Relaxed structures from a DFT study of these cases:
- trimethylgallium adsorbed on a full inhibitor layer of (dimethylamino)trimethylsilane (bound by SiMe3(NMe2) + H* → SiC3H9* + C2H7N; 2.8 per nm²) on amorphous SiO2 with 4.1 OH per nm²
- the reaction O-H* + GaMe3 → O-GaMe2* + CH4 (GaMe3 = trimethylgallium) at a full inhibitor layer of (dimethylamino)trimethylsilane (bound by SiMe3(NMe2) + H* → SiC3H9* + C2H7N; 2.8 per nm²) on amorphous SiO2 with 4.1 OH per nm²
- the reaction O-[C3H9Si]* + GaMe3 → O-GaMe2* + [C3H9Si]Me (GaMe3 = trimethylgallium) at a full inhibitor layer of (dimethylamino)trimethylsilane (bound by SiMe3(NMe2) + H* → SiC3H9* + C2H7N; 2.8 per nm²) on amorphous SiO2 with 4.1 OH per nm²
- trimethylgallium adsorbed on a full inhibitor layer of (dimethylamino)trimethylsilane (bound by SiMe3(NMe2) + H* → SiC3H9* + C2H7N; 2.8 per nm²), less one molecule per cell, on amorphous SiO2 with 4.1 OH per nm²
- the reaction O-H* + GaMe3 → O-GaMe2* + CH4 (GaMe3 = trimethylgallium) at a full inhibitor layer of (dimethylamino)trimethylsilane (bound by SiMe3(NMe2) + H* → SiC3H9* + C2H7N; 2.8 per nm²), less one molecule per cell, on amorphous SiO2 with 4.1 OH per nm²
- the reaction O-[C3H9Si]* + GaMe3 → O-GaMe2* + [C3H9Si]Me (GaMe3 = trimethylgallium) at a full inhibitor layer of (dimethylamino)trimethylsilane (bound by SiMe3(NMe2) + H* → SiC3H9* + C2H7N; 2.8 per nm²), less one molecule per cell, on amorphous SiO2 with 4.1 OH per nm²

They can include metastable forms and reference structures, such as a clean host or a free molecule. Learned potentials proposed many of the starting structures, and made any amorphous part.

A slab (C12GaH45O60Si32), relaxed in r2SCAN+rVV10 with the first 34 atoms held:
150
Lattice="12.0481 0 0 -0.1842 12.0409 0 0 0 30" pbc="T T F"
H 6.495 8.504 6
H 1.397 2.37 6.221
H 5.891 4.253 6.189
H 11.44 11.547 6.235
O 0.269 11.591 6.618
O 0.771 2.226 6.933
O 8.161 3.645 7.092
H 10.633 4.226 7.212
Si 6.606 3.958 7.436
Si 6.571 8.685 7.449
Si 0.771 0.764 7.654
O 7.192 10.182 7.744
H 2.94 4.14 7.884
Si 9.444 3.98 8.027
O 5.941 2.668 8.148
O 7.549 7.546 8.092
O 5.076 8.57 8.086
O 2.237 0.405 8.21
O 6.488 5.182 8.481
O 9.145 0.083 8.704
O 11.695 0.874 8.784
O 9.067 5.368 8.81
O 3.884 10.753 8.875
O 9.703 2.679 8.951
Si 7.654 6.183 8.968
Si 7.948 10.878 9.001
Si 3.326 0.06 9.346
Si 10.2 1.178 9.301
Si 4.285 9.267 9.312
O 8.806 9.659 9.647
O 2.968 8.441 9.835
O 6.863 11.426 10.101
O 5.329 9.28 10.562
O 2.308 11.819 10.685
Si 3.009 4.301 9.329
O 3.023 5.897 9.457
O 4.472 1.162 9.663
Si 5.357 2.518 9.658
O 4.371 3.742 9.992
O 1.793 3.611 10.152
O 7.291 6.455 10.514
Si 2.855 7.021 10.574
O 6.545 2.649 10.757
O 10.338 1.098 10.908
Si 9.21 9.486 11.215
O 1.412 6.774 11.278
O 10.686 10.029 11.513
O 11.741 3.265 11.57
O 4.14 7.035 11.581
Si 1.309 3.318 11.674
O 9.014 7.965 11.705
Si 7.111 11.484 11.72
O 9.049 3.185 11.763
Si 10.454 2.362 11.931
Si 7.68 7.077 11.94
Si 4.979 8.4 11.917
Si 7.601 2.47 11.968
Si 1.999 0.296 12.129
O 7.901 0.887 12.06
O 8.197 10.371 12.096
O 1.984 1.929 12.208
O 0.311 11.845 12.373
O 6.417 7.955 12.529
O 1.719 4.575 12.651
Si 1.19 6.118 12.753
Si 11.391 10.648 12.833
O 5.912 11.239 12.784
O 4.009 9.25 12.883
O 7.997 5.943 13.036
O 2.75 11.608 13.236
O 10.7 1.857 13.436
O 7.056 2.881 13.438
O 11.734 6.104 13.372
O 0.217 9.399 13.388
O 1.951 7.209 13.702
O 10.336 11.307 13.893
Si 3.367 10.287 13.95
Si 1.155 8.492 14.352
Si 5.925 11.345 14.431
Si 10.2 0.76 14.519
Si 8.352 6.143 14.612
O 9.699 7.053 14.704
O 6.074 0.868 14.824
O 8.643 1.136 14.793
Si 7.254 1.963 14.781
H 4.205 3.256 14.844
H 6.598 7.486 14.824
H 4.996 4.84 14.866
Si 11.231 6.592 14.86
O 2.295 9.497 14.878
H 1.932 0.901 15.027
O 4.517 10.758 14.956
O 7.111 10.534 15.143
O 8.773 4.779 15.363
O 7.099 6.856 15.353
O 0.127 7.801 15.399
H 1.375 2.494 15.546
C 4.517 4.081 15.49
H 8.11 4.154 15.734
O 10.939 0.917 15.921
C 1.654 1.497 15.899
H 3.614 4.52 15.923
H 10.559 4.837 15.974
O 11.367 5.388 15.962
O 7.069 2.928 16.069
H 9.768 9.655 16.193
H 0.073 10.36 16.175
H 2.548 1.599 16.516
Si 0.259 0.702 16.839
Si 5.66 3.499 16.837
H 8.869 8.251 16.773
Si 7.443 10.275 16.776
C 9.02 9.319 16.915
H 5.839 8.396 17.043
C 0.342 10.918 17.073
H 4.698 1.238 17.239
H 8.746 0.39 17.337
H 1.383 10.685 17.307
H 1.641 3.834 17.382
H 6.625 5.713 17.421
H 6.996 0.532 17.52
C 6.012 9.355 17.534
H 5.087 9.933 17.488
C 7.661 11.904 17.654
C 4.902 2.128 17.838
H 2.378 5.345 17.942
H 9.431 9.471 17.916
H 11.772 10.527 17.884
H 9.967 3.74 17.983
C 6.221 4.857 17.965
C 1.59 4.614 18.141
H 11.086 7.979 18.094
Ga 11.885 5.522 18.196
H 0.801 7.922 18.171
H 3.954 2.486 18.252
H 11.889 2.564 18.441
C 12.008 1.483 18.493
C -0.115 7.458 18.539
C 10.19 4.593 18.631
H 5.374 5.209 18.559
H 9.359 5.299 18.559
H 6.227 9.149 18.586
H 5.541 1.844 18.676
H 6.985 4.492 18.655
H 7.751 11.706 18.727
H 11.107 1.063 18.949
H 1.807 4.146 19.106
H 0.799 1.271 19.162
H 11.886 7.62 19.621
H 10.21 4.211 19.655

A slab (C9H36O60Si32), relaxed in r2SCAN+rVV10 with the first 34 atoms held:
137
Lattice="12.0481 0 0 -0.1842 12.0409 0 0 0 27.5" pbc="T T F"
H 6.495 8.504 6
H 1.397 2.37 6.221
H 5.891 4.253 6.189
H 11.44 11.547 6.235
O 0.269 11.591 6.618
O 0.771 2.226 6.933
O 8.161 3.645 7.092
H 10.633 4.226 7.212
Si 6.606 3.958 7.436
Si 6.571 8.685 7.449
Si 0.771 0.764 7.654
O 7.192 10.182 7.743
H 2.94 4.14 7.884
Si 9.444 3.98 8.027
O 5.941 2.668 8.148
O 7.549 7.546 8.092
O 5.076 8.57 8.086
O 2.237 0.405 8.21
O 6.488 5.182 8.481
O 9.145 0.083 8.704
O 11.695 0.874 8.784
O 9.067 5.368 8.81
O 3.884 10.753 8.875
O 9.703 2.679 8.951
Si 7.654 6.183 8.968
Si 7.948 10.878 9
Si 3.326 0.06 9.347
Si 10.2 1.178 9.301
Si 4.285 9.267 9.312
O 8.806 9.659 9.647
O 2.968 8.441 9.835
O 6.863 11.426 10.101
O 5.329 9.28 10.562
O 2.308 11.819 10.685
Si 3.014 4.302 9.327
O 3.041 5.898 9.452
O 4.471 1.161 9.661
Si 5.356 2.515 9.656
O 4.374 3.74 9.991
O 1.797 3.615 10.149
O 7.289 6.453 10.515
Si 2.86 7.019 10.569
O 6.543 2.636 10.758
O 10.337 1.099 10.907
Si 9.212 9.479 11.212
O 1.414 6.774 11.259
O 10.692 10.013 11.502
O 11.739 3.275 11.556
O 4.139 7.037 11.583
O 9.042 3.186 11.745
Si 1.307 3.325 11.669
O 9.007 7.961 11.704
Si 7.114 11.476 11.719
Si 10.452 2.374 11.916
Si 7.671 7.078 11.943
Si 4.971 8.406 11.919
Si 7.602 2.463 11.965
Si 1.994 0.294 12.129
O 7.901 0.88 12.072
O 8.201 10.367 12.092
O 1.971 1.929 12.202
O 0.309 11.832 12.372
O 6.41 7.962 12.531
O 1.718 4.582 12.642
Si 1.185 6.129 12.736
Si 11.379 10.64 12.827
O 5.915 11.217 12.781
O 3.992 9.257 12.878
O 7.985 5.95 13.045
O 11.727 6.133 13.333
O 2.74 11.622 13.256
O 10.689 1.878 13.424
O 7.071 2.877 13.439
O 0.183 9.396 13.417
O 1.945 7.223 13.685
O 10.298 11.316 13.847
Si 3.352 10.287 13.956
Si 1.133 8.482 14.363
Si 5.927 11.326 14.426
Si 10.209 0.762 14.493
Si 8.351 6.159 14.62
H 4.239 3.521 14.674
O 9.713 7.035 14.716
O 6.084 0.853 14.804
O 8.664 1.151 14.829
Si 7.259 1.952 14.776
H 5.2 5.003 14.781
H 6.629 7.546 14.815
H 1.888 1.809 14.94
Si 11.243 6.539 14.859
O 2.27 9.504 14.883
O 4.519 10.741 14.956
O 7.122 10.536 15.145
H 0.801 3.191 15.173
C 4.608 4.289 15.36
O 8.723 4.79 15.388
O 7.115 6.912 15.353
O 0.134 7.759 15.414
C 1.368 2.412 15.688
H 8.045 4.161 15.713
H 3.737 4.823 15.75
O 11.025 0.859 15.856
H 10.567 4.778 15.925
O 11.389 5.293 15.875
O 7.027 2.918 16.058
H 2.129 2.913 16.289
H 9.287 8.631 16.308
H 9.975 10.252 16.393
H 1.347 11.301 16.561
Si 5.611 3.554 16.743
Si 0.261 1.377 16.764
C 9.231 9.583 16.832
Si 7.535 10.319 16.763
H 4.403 1.389 16.931
H 6.183 8.255 17.104
H 8.551 0.56 17.354
C 0.961 11.905 17.386
H 6.794 0.46 17.532
H 6.725 5.643 17.471
H 5.253 9.711 17.493
C 4.676 2.2 17.611
C 6.24 9.244 17.559
C 7.544 11.954 17.662
H 11.11 3.269 17.823
H 9.512 9.414 17.876
H 1.994 0.137 18.018
H 3.753 2.613 18.027
C 6.198 4.823 17.961
H 0.294 11.272 17.977
C 11.611 2.365 18.177
H 5.247 1.782 18.442
H 5.349 5.253 18.499
H 6.474 9.11 18.618
H 10.888 1.775 18.745
H 6.866 4.371 18.699
H 7.657 11.755 18.732
H 0.352 2.679 18.865

A slab (C12GaH45O60Si32), relaxed in r2SCAN+rVV10 with the first 34 atoms held:
150
Lattice="12.0481 0 0 -0.1842 12.0409 0 0 0 30" pbc="T T F"
H 6.495 8.504 6
H 1.397 2.37 6.221
H 5.891 4.253 6.189
H 11.44 11.547 6.235
O 0.269 11.591 6.618
O 0.771 2.226 6.933
O 8.161 3.645 7.092
H 10.633 4.226 7.212
Si 6.606 3.958 7.436
Si 6.571 8.685 7.449
Si 0.771 0.764 7.654
O 7.192 10.182 7.744
H 2.94 4.14 7.884
Si 9.444 3.98 8.027
O 5.941 2.668 8.148
O 7.549 7.546 8.092
O 5.076 8.57 8.086
O 2.237 0.405 8.21
O 6.488 5.182 8.481
O 9.145 0.083 8.704
O 11.695 0.874 8.784
O 9.067 5.368 8.81
O 3.884 10.753 8.875
O 9.703 2.679 8.951
Si 7.654 6.183 8.968
Si 7.948 10.878 9.001
Si 3.326 0.06 9.346
Si 10.2 1.178 9.301
Si 4.285 9.267 9.312
O 8.806 9.659 9.647
O 2.968 8.441 9.835
O 6.863 11.426 10.101
O 5.329 9.28 10.562
O 2.308 11.819 10.685
Si 3.015 4.31 9.324
O 3.04 5.904 9.459
O 4.471 1.161 9.661
Si 5.352 2.516 9.653
O 4.373 3.742 9.99
O 1.793 3.621 10.133
O 7.308 6.428 10.527
Si 2.848 7.022 10.579
O 6.547 2.635 10.745
O 10.343 1.104 10.908
Si 9.207 9.491 11.219
O 1.402 6.765 11.271
O 11.748 3.281 11.547
O 10.673 10.044 11.544
O 4.131 7.043 11.591
O 9.052 3.199 11.717
Si 1.315 3.331 11.656
O 9.015 7.967 11.698
Si 7.11 11.489 11.72
Si 10.459 2.385 11.909
Si 7.615 2.473 11.942
Si 7.682 7.081 11.944
Si 4.974 8.405 11.918
Si 1.993 0.295 12.125
O 7.911 0.889 12.072
O 8.181 10.366 12.098
O 1.981 1.93 12.171
O 0.307 11.845 12.392
O 6.422 7.973 12.508
O 1.74 4.577 12.634
Si 1.185 6.117 12.757
O 5.903 11.258 12.779
O 4.027 9.264 12.896
Si 11.369 10.665 12.87
O 7.999 6.003 13.104
O 2.746 11.615 13.232
O 10.68 1.909 13.425
O 7.089 2.915 13.409
O 11.754 6.074 13.411
O 0.161 9.415 13.464
O 1.949 7.235 13.673
O 10.311 11.371 13.903
Si 3.356 10.293 13.951
Si 1.134 8.479 14.376
Si 5.905 11.38 14.422
Si 10.21 0.828 14.531
H 1.303 1.661 14.455
H 4.214 3.417 14.458
H 5.035 4.98 14.554
Si 8.337 6.381 14.653
O 9.769 7.108 14.748
H 6.819 8.02 14.744
O 6.082 0.909 14.793
Si 7.249 2.016 14.762
O 8.663 1.231 14.869
Si 11.272 6.492 14.944
O 2.287 9.498 14.868
O 4.498 10.8 14.959
C 4.482 4.234 15.133
O 7.086 10.577 15.151
O 7.154 7.29 15.276
O 0.168 7.749 15.445
H 2.665 1.25 15.495
C 1.673 1.704 15.478
H 3.552 4.702 15.467
O 8.499 5.064 15.605
H 1.777 2.765 15.721
H 7.835 4.334 15.712
O 11.016 0.986 15.904
O 6.946 3.041 15.987
O 11.289 5.278 15.961
H 9.457 9.013 16.212
H 0.285 10.496 16.193
H 3.457 7.239 16.471
H 9.886 10.698 16.503
Si 0.46 0.9 16.638
Si 5.47 3.642 16.591
C 9.249 9.88 16.839
Si 7.482 10.417 16.785
H 4.457 1.4 16.962
C 0.609 11.148 17.004
Ga 9.913 5.058 17.209
H 6.339 5.892 17.191
H 6.276 8.258 17.18
H 1.67 10.959 17.181
H 9.873 2.477 17.301
H 8.239 0.748 17.357
C 2.926 7.24 17.422
H 2.184 8.036 17.421
C 4.592 2.312 17.545
H 5.251 9.662 17.494
H 6.51 0.435 17.58
H 2.42 6.285 17.559
C 6.264 9.264 17.594
C 7.508 0.005 17.676
C 5.931 5.034 17.728
H 3.601 2.678 17.826
H 8.665 7.223 17.803
C 9.563 3.295 17.947
H 9.541 9.637 17.863
H 0.057 10.842 17.896
H 0.328 2.898 18.108
H 8.49 3.208 18.126
H 10.393 7.407 18.108
C 0.457 1.824 18.249
C 9.553 6.716 18.185
H 3.637 7.405 18.229
H 5.038 5.375 18.256
H 5.127 2.062 18.464
H 6.659 4.718 18.479
H 1.429 1.662 18.728
H 6.487 9.194 18.663
H 7.492 11.862 18.742
H 11.737 1.467 18.935
H 10.065 3.19 18.91
H 9.382 6.496 19.241

A slab (C11GaH41O60Si32), relaxed in r2SCAN+rVV10 with the first 34 atoms held:
145
Lattice="12.0481 0 0 -0.1842 12.0409 0 0 0 30" pbc="T T F"
H 6.495 8.504 6
H 1.397 2.37 6.221
H 5.891 4.253 6.189
H 11.44 11.547 6.235
O 0.269 11.591 6.618
O 0.771 2.226 6.933
O 8.161 3.645 7.092
H 10.633 4.226 7.212
Si 6.606 3.958 7.436
Si 6.571 8.685 7.449
Si 0.771 0.764 7.654
O 7.192 10.182 7.744
H 2.94 4.14 7.884
Si 9.444 3.98 8.027
O 5.941 2.668 8.148
O 7.549 7.546 8.092
O 5.076 8.57 8.086
O 2.237 0.405 8.21
O 6.488 5.182 8.481
O 9.145 0.083 8.704
O 11.695 0.874 8.784
O 9.067 5.368 8.81
O 3.884 10.753 8.875
O 9.703 2.679 8.951
Si 7.654 6.183 8.968
Si 7.948 10.878 9.001
Si 3.326 0.06 9.346
Si 10.2 1.178 9.301
Si 4.285 9.267 9.312
O 8.806 9.659 9.647
O 2.968 8.441 9.835
O 6.863 11.426 10.101
O 5.329 9.28 10.562
O 2.308 11.819 10.685
Si 3.015 4.31 9.324
O 3.041 5.905 9.457
O 4.47 1.161 9.66
Si 5.352 2.516 9.652
O 4.373 3.743 9.99
O 1.793 3.621 10.131
O 7.308 6.427 10.527
Si 2.846 7.021 10.577
O 6.549 2.635 10.74
O 10.343 1.105 10.908
Si 9.206 9.493 11.22
O 1.398 6.761 11.264
O 11.749 3.281 11.546
O 4.127 7.044 11.592
O 10.671 10.045 11.552
O 9.051 3.201 11.715
Si 1.316 3.33 11.654
O 9.014 7.968 11.697
Si 7.109 11.491 11.72
Si 10.458 2.388 11.908
Si 7.615 2.474 11.938
Si 7.68 7.082 11.943
Si 4.972 8.406 11.917
Si 1.993 0.293 12.125
O 7.912 0.891 12.07
O 8.179 10.366 12.099
O 1.983 1.928 12.167
O 0.306 11.845 12.392
O 6.421 7.974 12.506
O 1.742 4.577 12.631
Si 1.182 6.115 12.753
O 5.902 11.264 12.78
O 4.027 9.267 12.894
Si 11.365 10.67 12.878
O 7.999 6.006 13.105
O 2.741 11.612 13.239
O 10.677 1.916 13.426
O 7.081 2.92 13.401
O 11.755 6.064 13.413
O 0.154 9.421 13.483
O 1.944 7.238 13.663
O 10.308 11.382 13.906
Si 3.357 10.291 13.956
H 1.328 1.596 14.434
H 4.169 3.341 14.448
Si 1.133 8.476 14.38
Si 5.903 11.385 14.423
Si 10.2 0.839 14.533
H 4.989 4.905 14.496
Si 8.337 6.393 14.652
O 9.774 7.108 14.746
H 6.838 8.051 14.732
O 6.073 0.915 14.792
Si 7.238 2.024 14.757
O 8.652 1.242 14.862
Si 11.273 6.484 14.946
O 2.294 9.485 14.873
O 4.5 10.798 14.961
C 4.439 4.176 15.098
O 7.091 10.59 15.151
O 7.163 7.318 15.267
H 3.509 4.651 15.423
C 1.594 1.834 15.462
O 0.179 7.733 15.45
H 2.643 1.573 15.601
H 1.485 2.918 15.566
O 8.483 5.08 15.612
H 7.818 4.35 15.714
O 10.991 1.001 15.914
O 6.929 3.053 15.978
O 11.276 5.27 15.964
H 0.365 10.583 16.138
H 9.46 9 16.212
H 9.909 10.686 16.468
Si 0.444 0.968 16.634
Si 5.439 3.634 16.568
C 9.266 9.88 16.824
Si 7.502 10.429 16.781
H 4.474 1.377 16.986
C 0.671 11.227 16.961
H 6.287 5.905 17.113
H 1.74 11.073 17.123
Ga 9.897 5.068 17.213
H 6.247 8.294 17.151
H 9.828 2.488 17.312
H 8.29 0.749 17.36
H 6.556 0.464 17.573
C 4.596 2.302 17.552
C 6.286 9.283 17.603
H 5.283 9.716 17.568
C 7.546 0.017 17.674
C 5.863 5.067 17.668
H 3.601 2.652 17.84
H 8.648 7.226 17.822
H 9.564 9.653 17.85
H 0.142 10.878 17.851
C 9.526 3.311 17.956
H 0.296 2.94 18.141
H 8.452 3.237 18.131
H 10.381 7.428 18.087
H 4.954 5.428 18.158
C 9.549 6.73 18.186
C 0.426 1.863 18.261
H 5.148 2.078 18.467
H 6.568 4.783 18.453
H 1.391 1.692 18.748
H 6.558 9.163 18.655
H 7.52 11.869 18.74
H 11.698 1.491 18.932
H 10.023 3.202 18.92
H 9.405 6.513 19.247

A slab (C12GaH45O60Si32), relaxed in r2SCAN+rVV10 with the first 34 atoms held:
150
Lattice="12.0481 0 0 -0.1842 12.0409 0 0 0 30" pbc="T T F"
H 6.495 8.504 6
H 1.397 2.37 6.221
H 5.891 4.253 6.189
H 11.44 11.547 6.235
O 0.269 11.591 6.618
O 0.771 2.226 6.933
O 8.161 3.645 7.092
H 10.633 4.226 7.212
Si 6.606 3.958 7.436
Si 6.571 8.685 7.449
Si 0.771 0.764 7.654
O 7.192 10.182 7.744
H 2.94 4.14 7.884
Si 9.444 3.98 8.027
O 5.941 2.668 8.148
O 7.549 7.546 8.092
O 5.076 8.57 8.086
O 2.237 0.405 8.21
O 6.488 5.182 8.481
O 9.145 0.083 8.704
O 11.695 0.874 8.784
O 9.067 5.368 8.81
O 3.884 10.753 8.875
O 9.703 2.679 8.951
Si 7.654 6.183 8.968
Si 7.948 10.878 9.001
Si 3.326 0.06 9.346
Si 10.2 1.178 9.301
Si 4.285 9.267 9.312
O 8.806 9.659 9.647
O 2.968 8.441 9.835
O 6.863 11.426 10.101
O 5.329 9.28 10.562
O 2.308 11.819 10.685
Si 3.029 4.299 9.328
O 3.064 5.895 9.449
O 4.476 1.159 9.662
Si 5.369 2.508 9.666
O 4.388 3.735 9.996
O 1.81 3.616 10.153
O 7.293 6.467 10.511
Si 2.869 7.018 10.562
O 6.55 2.623 10.79
O 10.322 1.059 10.901
O 1.41 6.771 11.225
Si 9.182 9.476 11.223
O 11.732 3.23 11.526
O 10.657 10.021 11.517
O 4.129 7.041 11.592
Si 1.299 3.313 11.662
O 9.004 7.959 11.725
Si 7.089 11.478 11.717
O 9.061 3.149 11.829
Si 10.477 2.304 11.917
Si 4.972 8.405 11.927
Si 7.592 2.424 12.013
Si 7.657 7.084 11.952
Si 1.982 0.289 12.127
O 7.936 0.857 12.073
O 8.147 10.344 12.098
O 1.966 1.927 12.212
O 0.285 11.842 12.324
O 6.406 7.962 12.525
O 1.649 4.582 12.641
Si 1.139 6.139 12.694
O 5.842 11.327 12.738
Si 11.393 10.634 12.816
O 3.997 9.265 12.886
O 7.968 5.917 13.003
O 11.658 6.203 13.233
O 2.688 11.596 13.264
O 10.737 1.817 13.42
O 0.235 9.402 13.367
O 7.096 2.831 13.502
H 9.368 3.846 13.518
O 1.906 7.193 13.678
O 10.357 11.28 13.898
Si 3.34 10.279 13.966
Si 1.126 8.471 14.35
O 9.439 4.245 14.398
H 3.471 5.12 14.447
Si 5.902 11.367 14.389
Si 10.263 0.729 14.526
Si 8.596 5.645 14.468
H 5.177 4.739 14.616
Si 11.269 6.49 14.815
O 6.16 0.85 14.901
O 8.719 1.077 14.857
Si 7.343 1.953 14.885
O 9.68 6.799 14.854
O 2.279 9.463 14.895
O 7.1 10.459 14.938
O 4.495 10.797 14.948
H 4.593 6.355 15.02
C 4.351 5.291 15.07
H 11.23 4.412 15.448
O 0.065 7.778 15.371
O 7.477 5.575 15.616
H 7.164 4.656 15.737
O 11.692 5.216 15.722
H 9.541 8.879 15.747
O 11.122 0.913 15.853
H 3.055 2.562 15.977
O 7.227 2.919 16.15
H 6.537 7.629 16.186
H 4.711 2.367 16.516
Si 7.445 9.931 16.48
H 9.858 10.459 16.451
H 1.731 11.967 16.515
C 9.258 9.554 16.552
C 3.764 2.853 16.757
Si 3.973 4.717 16.807
H 5.323 8.746 16.834
H 1.026 3.007 16.863
H 1.559 5.396 16.882
C 6.379 8.464 16.868
H 0.616 10.703 17.042
Si 11.848 0.905 17.334
H 9.744 4.405 17.319
C 0.993 11.702 17.276
H 7.805 0.158 17.434
H 2.636 6.679 17.437
C 2.46 5.598 17.459
H 9.526 9.073 17.497
H 6.344 5.091 17.642
H 5.969 11.59 17.602
H 3.402 2.444 17.704
C 0.416 2.62 17.678
C 7.024 11.312 17.659
H 11.642 3.321 17.829
Ga 7.615 3.153 17.944
H 6.597 8.103 17.877
C 5.327 5.166 18.042
C 9.098 4.379 18.194
H 1.517 11.642 18.233
H 8.701 5.386 18.338
H 5.229 6.215 18.33
H 2.259 5.32 18.497
H 9.989 11.501 18.516
C 10.589 0.46 18.64
H 9.759 1.173 18.639
H 1.03 2.638 18.582
H 7.239 11.023 18.691
H 5.65 1.763 18.791
H 5.233 4.57 18.952
H 9.686 4.113 19.073
C 6.572 2.139 19.229
H 11.051 0.512 19.63
H 7.152 1.294 19.601
H 6.337 2.787 20.074

A slab (C8GaH33O60Si31), relaxed in r2SCAN+rVV10 with the first 34 atoms held:
133
Lattice="12.0481 0 0 -0.1842 12.0409 0 0 0 30" pbc="T T F"
H 6.495 8.504 6
H 1.397 2.37 6.221
H 5.891 4.253 6.189
H 11.44 11.547 6.235
O 0.269 11.591 6.618
O 0.771 2.226 6.933
O 8.161 3.645 7.092
H 10.633 4.226 7.212
Si 6.606 3.958 7.436
Si 6.571 8.685 7.449
Si 0.771 0.764 7.654
O 7.192 10.182 7.744
H 2.94 4.14 7.884
Si 9.444 3.98 8.027
O 5.941 2.668 8.148
O 7.549 7.546 8.092
O 5.076 8.57 8.086
O 2.237 0.405 8.21
O 6.488 5.182 8.481
O 9.145 0.083 8.704
O 11.695 0.874 8.784
O 9.067 5.368 8.81
O 3.884 10.753 8.875
O 9.703 2.679 8.951
Si 7.654 6.183 8.968
Si 7.948 10.878 9.001
Si 3.326 0.06 9.346
Si 10.2 1.178 9.301
Si 4.285 9.267 9.312
O 8.806 9.659 9.647
O 2.968 8.441 9.835
O 6.863 11.426 10.101
O 5.329 9.28 10.562
O 2.308 11.819 10.685
Si 3.016 4.303 9.33
O 3.028 5.897 9.472
O 4.473 1.163 9.662
Si 5.364 2.515 9.666
O 4.381 3.744 9.989
O 1.801 3.614 10.154
O 7.291 6.473 10.51
Si 2.852 7.027 10.582
O 6.535 2.642 10.797
O 10.324 1.068 10.9
Si 9.205 9.487 11.215
O 1.405 6.797 11.28
O 11.727 3.248 11.528
O 10.688 10.012 11.49
O 4.128 7.046 11.599
Si 1.293 3.32 11.666
O 9.014 7.969 11.721
Si 7.1 11.475 11.72
O 9.052 3.163 11.807
Si 10.464 2.325 11.91
Si 7.665 7.106 11.936
Si 4.968 8.414 11.928
Si 7.59 2.436 12.013
Si 1.989 0.298 12.127
O 7.917 0.866 12.058
O 8.182 10.359 12.095
O 1.965 1.934 12.21
O 0.296 11.843 12.325
O 6.404 7.955 12.53
O 1.654 4.585 12.648
Si 1.142 6.138 12.744
Si 11.411 10.626 12.801
O 5.879 11.267 12.761
O 3.99 9.266 12.885
O 7.991 5.935 12.992
O 11.667 6.184 13.319
O 0.253 9.389 13.342
O 2.707 11.613 13.259
O 10.715 1.832 13.411
O 7.136 2.851 13.511
O 1.911 7.185 13.736
H 9.284 3.69 13.771
O 10.361 11.263 13.867
Si 3.346 10.295 13.964
Si 8.616 5.672 14.447
Si 1.129 8.488 14.365
Si 5.918 11.364 14.414
Si 10.264 0.711 14.502
O 9.443 4.284 14.515
O 8.716 1.031 14.81
O 6.147 0.864 14.854
Si 7.355 1.944 14.901
Si 11.291 6.507 14.9
O 9.681 6.784 14.943
O 2.278 9.489 14.893
O 7.094 10.478 15.049
O 4.502 10.791 14.952
H 6.47 5.787 15.058
O 0.054 7.834 15.396
O 7.326 5.674 15.486
H 11.307 4.457 15.659
O 11.165 0.891 15.796
O 11.743 5.292 15.865
H 9.515 8.953 16.094
O 7.315 2.831 16.188
H 1.719 2.327 16.306
H 4.599 4.487 16.54
H 6.676 7.756 16.545
Si 7.41 10.115 16.649
H 9.824 10.625 16.555
H 1.468 11.285 16.646
C 9.221 9.745 16.785
H 5.32 8.827 16.938
C 6.38 8.636 17.117
Si 11.971 0.911 17.238
C 1.106 2.345 17.212
Ga 7.058 4.35 17.186
H 0.607 3.314 17.258
H 0.042 10.481 17.306
C 0.685 11.359 17.404
H 7.699 0.421 17.491
C 5.16 4.693 17.455
H 9.558 4.627 17.576
H 5.88 11.815 17.625
C 6.939 11.564 17.724
H 4.969 5.723 17.76
H 9.478 9.421 17.797
H 1.787 2.289 18.065
H 4.761 4.035 18.229
C 8.666 4.81 18.179
H 6.504 8.395 18.177
H 10.053 1.96 18.382
H 1.173 11.303 18.381
H 8.662 5.86 18.475
C 10.698 1.1 18.582
H 10.061 0.216 18.655
H 7.121 11.316 18.774
H 8.749 4.207 19.085
H 11.169 1.254 19.556
